We ran r2SCAN+rVV10 on Al(CH3)3 on a clean Cu(111) slab (non-dissociative adsorption, θ = 1.14 nm⁻²) (remark: this method missed its lab check) and found that its adsorption energy (against half a free Al2Me6 molecule) is -0.54 eV.
We ran scalar-relativistic r2SCAN on an isolated system of two neutral lithium atoms (state: lowest found, ratio: interaction energy / unscreened nuclear repulsion energy) (remark: not checked against measurements) and found that its screening function (0.05 Å apart) is 0.781, its screening function (0.07 Å apart) is 0.712, its screening function (0.1 Å apart) is 0.627, its screening function (0.125 Å apart) is 0.571, its screening function (0.15 Å apart) is 0.523 and its screening function (0.2 Å apart) is 0.449.
We ran PBEsol + Landauer transport on Mn-for-Ti substitution at the (011) twin boundary of C54-TiSi$_2$ (0.88 nm⁻² solute, setting a < b < c) (remark: the same calculation in r2SCAN missed its lab check on pure metals' clean boundaries; the solute hardly binds there; the solute's site lies off the boundary plane; what a magnetic solute adds depends strongly on the functional; the functionals differ on the solute's moment; may not be converged; its magnetic state is unsure) and found that its specific resistance added to the clean boundary's is 0.286 fΩ m², its specific resistance is 1.07 fΩ m², its mean electron reflection probability is 39.5 % and its Landauer conductance per area is 0.3698 ×10¹⁵ S/m².
When a Si atom (bonded to 4 C) of intact adsorbed SiMe4 on Rh(111) (clean surface) (adsorbate coverage of 1.01 per nm²) is calculated with r2SCAN ΔSCF on r2SCAN+rVV10 geometries (remark: not checked against measurements; the hole is probably overscreened in this small cell), the core-level Si 2p3/2 binding-energy shift (relative to Si bonded to 4 C in gaseous SiMe4, after adding the adsorbate-free surface's work function) is -0.65 eV and the final-state (screening) part of the Si 2p3/2 shift (relative to Si bonded to 4 C in gaseous SiMe4, after adding the adsorbate-free surface's work function) is -1.66 eV.
When an unsupported (001) nanosheet comprising 12 cationic layers of orthorhombic Pca21-Hf$_{0.5}$Zr$_{0.5}$O$_2$ (polarization along the c axis, alternating Hf/Zr layers, OH⁻ added to the positive side and H⁺ to the negative side, 1 of each per 26 Å² surface cell) is calculated with r2SCAN+rVV10 (remark: not checked against measurements), the change from the bulk in the spacing between cation layers 7 and 8 (counted from the polarization's positive face) is -0.1 %, the change from the bulk in the spacing between cation layers 8 and 9 (counted from the polarization's positive face) is -0.1 %, the change from the bulk in the spacing between cation layers 9 and 10 (counted from the polarization's positive face) is -0.2 %, the change from the bulk in the spacing between cation layers 10 and 11 (counted from the polarization's positive face) is 0.4 % and the change from the bulk in the spacing between cation layers 11 and 12 (counted from the polarization's positive face) is -1.2 %.
We ran r2SCAN+rVV10 on the band of the skeletal bend at C bonded to three C and Hf (mixed with the C-C stretch of CH3 bonded to C; 4 modes per cell) at the reacting site after the step O-H* + Hf(MeCp)2Me(OMe) → O-Hf(MeCp)2(OMe)* + CH4 on α-cristobalite SiO2(101) with 4.9 single silanols per nm² (1.6 nm² cell) (remark: the product may have lower forms) and found that its share of the named motion in the band is 48 %.
We ran DFT-r2SCAN on an O atom (bonded to 2 In and 1 Ga; to 2 In and 2 Ga without the defect; 2.08 Å from the defect) at an O vacancy holding one H (charge -1; as H on metal; the missing O was bonded to 2 In and 1 Ga; nearest metals In at 1.4 Å, In at 1.9 Å, Ga at 2.2 Å, In at 3.4 Å and In at 3.4 Å) in In-Ga-O in the amorphous phase (In:Ga at. ratio 2:1) (remark: such values missed their lab check; a learned potential made the glass; metals trap two of the electrons, and in HSE06 such forms are almost never as stable as charge +1) and found that its quadrupole coupling C_Q of ¹⁷O is 4.51 MHz and its field-gradient asymmetry η is 0.88.
We ran DFT-PBEsol on vacancy-mediated tungsten diffusion on the molybdenum sublattice in body-centered cubic Mo (path: the lowest for long-range travel) (remark: a rival form or path lies close; this method missed its lab check) and found that its migration volume (positive if pressure raises the barrier) is -0.1 Å³, its slope of the migration barrier with tensile biaxial strain in the (110) plane (minimum over orientations) is -41 meV/%, its slope of the migration barrier with tensile biaxial strain in the (110) plane (maximum over orientations) is 46 meV/% and its slope of the migration barrier with tensile strain under uniaxial stress along [100] is 1 meV/%.
When an intermediate formed when Al(CH$_3$)$_2$Cl undergoes gas-phase ligand exchange with Al(C$_2$H$_5$)$_3$ to yield Al(C$_2$H$_5$)(CH$_3$)Cl and Al(C$_2$H$_5$)$_2$(CH$_3$) (singlet, both breaking and forming bonds present) is calculated with ωB97M-V//ωB97X-D3(BJ) (remark: not checked against measurements), the enthalpy at 298 K relative to the separated reactants is -89.1 kJ/mol.
We ran DFT-r2SCAN on a Zn atom (bonded to 4 O; to 5 O without the defect; 2.00 Å from the defect) at an O vacancy (charge +2; the missing O was bonded to 2 In and 2 Zn; nearest metals Zn at 2.0 Å, Zn at 2.4 Å, In at 2.4 Å, In at 2.7 Å and Zn at 3.0 Å) in a-In–Ga–Zn–O with cation ratio In:Ga:Zn = 5:1:6 (remark: not checked against measurements; a learned potential made the glass; without the cell's charged background, about 0.2 eV higher per unit of positive charge; with the core hole its sign may differ) and found that its initial-state Zn 1s binding-energy shift (relative to its element's mean in the defect-free film) is 0.39 eV and its initial-state Zn 1s binding-energy shift (relative to the same atom without the defect) is 0.59 eV.
When a single Cu adatom on W(110) with Au in a quarter of its top layer is calculated with r2SCAN+rVV10 (remark: the added element's arrangement is assumed), the distance to the nearest W atom (at the easiest hop's saddle) is 2.42 Å, the height above the clean surface's outermost atom (at the easiest hop's saddle) is 1.71 Å, the Bader charge (at the easiest hop's saddle) is 0.02 e and the magnitude of its Hirshfeld spin moment (at the easiest hop's saddle) is 0.00 μB.
When the aqueous conversion of [HfCl(OH)(H2O)6]²⁺ (dodecahedral, singlet) to [HfCl(OH)(H2O)5]²⁺ (pentagonal bipyramidal, singlet) (H₂O(l) used to balance the equation) is calculated with ωB97M-V/SMD//B3LYP-D4 with 12 explicit outer waters and a learned potential's vibrations (remark: not checked against measurements; unsure by about 10 kJ/mol), the standard Gibbs energy change at 25 °C is 2.0 kJ/mol.
We ran rev-vdW-DF2 on the reaction CH3CCH* → CH2CCH* + H* on Al-terminated RuAl(100) and found that its C-H distance in the transition state (breaking bond) is 1.82 Å, its magnitude of the transition state's imaginary frequency (rigid slab) is 684 cm-1, its net Bader charge on the adsorbate in the transition state is -2.19 e and its zero-point correction to the forward barrier is -0.19 eV.
We ran rev-vdW-DF2 + harmonic transition-state theory on outdiffusion of hydrogen at the IrSi(011) surface with Si termination (axes b < a < c, 1.3 H atoms/nm², from its most stable site 2.15 to 4.3 Å deep to that up to 2.15 Å deep, no tunneling) (remark: not checked against measurements; a whole plane shifted sideways, so it may depend on the slab's size) and found that its log10 of the rate constant in s⁻¹ (200 °C) is 8.8, its log10 of the rate constant in s⁻¹ (300 °C) is 9.5 and its log10 of the rate constant in s⁻¹ (400 °C) is 10.0.
We ran LAK on r2SCAN geometries on a Zn atom (neighbours O at 1.88, 1.89, 1.97 and 2.13 Å; nearest metal Ga at 2.92 Å; 4.53 Å from the defect) at an O vacancy (charge +1; the missing O was bonded to 1 Ga and 2 Zn; nearest metals Zn at 1.8 Å, Ga at 1.8 Å, Zn at 2.3 Å, Zn at 2.6 Å and Zn at 3.2 Å) in amorphous InGaZnO$_4$ (remark: a learned potential made the glass; it may ionize in a larger cell; this form is never the stable one in HSE06) and found that its net s spin on the atom (in its PAW sphere) is 0.004 electrons, its net p spin on the atom (in its PAW sphere) is 0.003 electrons and its net d spin on the atom (in its PAW sphere) is 0.001 electrons.
We ran DFT-HSE06 on nitrogen at an interstitial site ($\mathrm{N_{i}}$) in C (Fd-3m, no. 227) (charge 0, spin 1/2, about C2v symmetry, nucleus: N with 3 C at 1.27 to 1.38 Å, part of the defect, 1.27 Å from the atom with the most spin) and found that its isotropic ¹⁴N hyperfine coupling a is -10.1 MHz, its axial ¹⁴N hyperfine coupling b (A∥ = a + 2b) is 0.76 MHz, its quadrupole coupling eQVzz/h of ¹⁴N is -7.22 MHz, its field-gradient asymmetry η is 0.38, its net spin on the atom (in its Voronoi cell) is 0.008 electrons and its net s spin on the atom (in its PAW sphere) is -0.004 electrons.
We ran DFT-r2SCAN on an O atom (bonded to 1 In and 3 Zn; 3.68 Å from the defect) at an O vacancy holding one H (charge -1; as H on metal; the missing O was bonded to 2 Ga and 1 Zn; nearest metals Ga at 1.8 Å, Zn at 1.9 Å, Ga at 2.7 Å, Ga at 3.1 Å and Ga at 3.4 Å) in a-In–Ga–Zn–O with cation ratio In:Ga:Zn = 1:1:4 (remark: such values missed their lab check; a learned potential made the glass; it may ionize in a larger cell; metals trap two of the electrons, and in HSE06 such forms are almost never as stable as charge +1) and found that its quadrupole coupling C_Q of ¹⁷O is 3.32 MHz and its field-gradient asymmetry η is 0.74.
When the reaction CH2CHCHCH* → CHCHCHCH* + H* on Al-terminated θ-CuAl2(001) is calculated with harmonic transition-state theory on r2SCAN+rVV10//rev-vdW-DF2 (remark: the same calculation in rev-vdW-DF2 missed its lab check on barriers), the log10 of the forward rate constant in s⁻¹ (200 °C) is 0.1, the log10 of the forward rate constant in s⁻¹ (300 °C) is 2.4, the log10 of the forward rate constant in s⁻¹ (400 °C) is 4.1 and the log10 of the backward rate constant in s⁻¹ (300 °C, per site at unit coverages) is 7.9.
When gaseous ZrHF⁺ (doublet, cation of: fluorohydridozirconium) is calculated with ωB97X-D3(BJ), the Hirshfeld charge on the Zr atom is 1.31 e, the Hirshfeld charge on the H atom is -0.13 e, the Hirshfeld charge on the F atom is -0.18 e, the Hirshfeld spin population on the Zr atom is 0.99, the Hirshfeld spin population on the H atom is 0.01 and the Hirshfeld spin population on the F atom is 0.00.
We ran ωB97M-V/C-PCM//B3LYP-D4 on the Si-O bond-breaking step in wet etching of low-k SiCOH (modeled by the Si(CH$_3$)$_3$-OSiH$_3$ cluster) by NH$_3$ in water (microsolvated by 3 extra waters, 1 mol/L etchant, associative route) (remark: this method missed its lab check; the change with temperature is unreliable) and found that its log10 of the Eyring rate per bond in s⁻¹ (80 °C, 1 mol/L of etchant) is -7.1.
We ran r2SCAN+rVV10 on polar orthorhombic (Pca21) Hf0.5Zr0.5O2 with Ti on 6.25% of the cation sites ((001) film at +2% biaxial strain, one quasi-random Hf15Zr15Ti2O64 cell, uniform polarization reversal with oxygen crossing the cation planes, through Pbcm) and found that its mean travel of the anions relative to the cations is 0.765 Å and its effective charge of an anion over its travel is -2.08 e.
When In on W's site in amorphous WN (mean over sites) is calculated with DFT-r2SCAN (remark: not checked against measurements; a learned potential made the glass; only 1 site gave a value; sites were chosen for an easy hop of the host's atom), the binding energy to a neighbouring W vacancy (positive if they attract) is 0.60 eV and the activation energy of the vacancy hop relative to W's own (barrier difference less binding) is -1.94 eV.
When gaseous SbOF2⁻ (singlet, anion of: difluorooxoantimony) is calculated with ωB97X-D3(BJ), the Hirshfeld charge on the Sb atom is 0.31 e, the Hirshfeld charge on the O atom is -0.60 e and the Hirshfeld charge on each F atom is -0.35 e.
When a substitutional niobium dopant (NbSi) in diamond cubic Si (Fd-3m, no. 227) (q = -1, S = 2/2, without phonon–carrier scattering, n$_{def}$ = 1×10²⁰ cm⁻³) is calculated with PBEsol (partly with r2SCAN force constants) + T-matrix and Boltzmann transport (remark: the same calculation in r2SCAN missed its lab check on dopants that give free carriers; leaves out scattering by the defect's spin or reorientation; from a small supercell, whose images affect the defect strongly), the mean phonon-defect scattering rate from the force-constant change alone (1 THz) is 0.36 ns⁻¹, the mean phonon-defect scattering rate from the force-constant change alone (1.5 THz) is 2.1 ns⁻¹, the mean phonon-defect scattering rate from the force-constant change alone (2 THz) is 9.0 ns⁻¹, the mean phonon-defect scattering rate from the force-constant change alone (3 THz) is 240 ns⁻¹, the mean phonon-defect scattering rate from the force-constant change alone (4 THz) is 150 ns⁻¹ and the mean phonon-defect scattering rate from the force-constant change alone (6 THz) is 110 ns⁻¹.